Computed values

HSE06 ΔSCF on r²SCAN+rVV10 geometries predicts that a Br atom (bonded to In; accepting an H bond from O; one of 3 alike) of intact adsorbed InBr3 on OH-terminated α-cristobalite SiO<sub>2</sub>(101) bearing 4.9 single Si–OH groups per square nanometer (adsorbed at an areal density of 0.61/nm²) (remark: its lab check passed, but had no case like this) has a binding energy E<sub>b</sub> of the bromine 3d5/2 level with respect to the vacuum level of the surface without adsorbates (calibrated to one measured line) of 75.14 eV.